DFT results

## one H₂O added to a-In-Zn-O (In:Zn = 2:1), either as a molecule or as 2 OH, sites beside voids, averaged
HSE06 results
remark: a learned potential made the glass; not checked against measurements, and a related check on crystals missed
energy as two hydroxyls less that as the whole molecule: -0.63 eV